When TlO(OH) (P21/c) is calculated with r2SCAN+rVV10, the cell volume per atom is 11 A^3/atom.